Computed values

When a Pd-for-Cu substitution (next to 4 Ag and 8 Al) in intermetallic AgCu3Al12 in Fmmm, #69 (1 out of 6) is calculated with hybrid DFT (HSE06), the substitution energy is -1.59 eV.

We ran DFT (LDA) on a Sr-for-Ca substitution in Ca2Pd3Al4Ge (calcium palladium aluminum germanide) in P-4m2, #115 (1 out of 8) (remark: doubtful: it includes the strain energy of another functional's geometry) and found that its substitution energy is 0.14 eV.

When Sb substituting for Te (site 1 of 5) in Pb7HgTe8 in Pmmm (1 in 16) is calculated with hybrid DFT (HSE06) (remark: doubtful: it includes the strain energy of another functional's geometry), the substitution energy is 1.55 eV.

We ran DFT (LDA) on a Te-for-P substitution in GaAl2PSb2 in Cm, #8 (1 out of 6) (remark: doubtful: it includes the strain energy of another functional's geometry) and found that its substitution energy is 0.99 eV.

We ran hybrid DFT (HSE06) on an Ag-for-Pd substitution (site 4 of 4) in intermetallic YPd9In2 in P4/mmm, #123 (1 out of 18) (remark: doubtful: it includes the strain energy of another functional's geometry) and found that its substitution energy is 0.28 eV.

We ran hybrid DFT (HSE06) on a Sc-for-Hf substitution (14-fold site) in Ti2Ni-type Hf2Pt (1 out of 16) (remark: doubtful: it includes the strain energy of another functional's geometry) and found that its substitution energy is -0.29 eV.

When a Ti-for-Ca substitution in CaF2 (calcium fluoride) in Fm-3m, #225 (1 out of 16) is calculated with PET-OMat-S+D3(BJ) (machine-learned potential), the substitution energy is 4.20 eV.

When an Ag-for-Ru substitution (14-fold site) in intermetallic NbRu2RhAl2 in P4mm, #99 (1 out of 8) is calculated with hybrid DFT (HSE06), the substitution energy is 2.48 eV.

When a Pb-for-Lu substitution (7-fold site) in Lu3TaO7 (lutetium tantalum oxide) in C222_1, #20 (1 out of 12) is calculated with hybrid DFT (HSE06), the substitution energy is 7.94 eV.

When a Pb-for-Ga substitution (site 4 of 4) in Ga6AsSb5 in R3, #146 (1 out of 12) is calculated with optB86b-vdW (remark: doubtful: it includes the strain energy of another functional's geometry), the substitution energy is 1.22 eV.

When a Ca-for-Ru substitution in orthorhombic RuB2 (1 out of 8) is calculated with PET-OMAD-S (machine-learned potential), the substitution energy is 4.35 eV.

We ran r2SCAN+D3(BJ)-ATM on an Au-for-Ag substitution in AgC4N3 in Ima2, #46 (1 out of 6) (remark: doubtful: the cell isn't fully relaxed) and found that its substitution energy is 0.62 eV.

We ran DFT (LDA) on a C-for-N substitution in Hf4InGaN2 (hafnium indium gallium nitride) in P-6m2, #187 (1 out of 8) (remark: doubtful: it includes the strain energy of another functional's geometry) and found that its substitution energy is 1.89 eV.

When an Ir-for-Pt substitution in intermetallic ZrPt2Ag in I4/mmm, #139 (1 out of 16) is calculated with hybrid DFT (HSE06), the substitution energy is 0.72 eV.

We ran PET-OMat-S (machine-learned potential) on a Ge-for-Sb substitution in Cs2K2ZnSb2 (cesium potassium zinc antimonide) in R-3m, #166 (1 out of 8) and found that its substitution energy is 1.61 eV.

When an As-for-P substitution (site 1 of 2) in In2Al2NP3 in Pmm2, #25 (1 out of 12) is calculated with DFT (PBEsol), the substitution energy is 0.30 eV.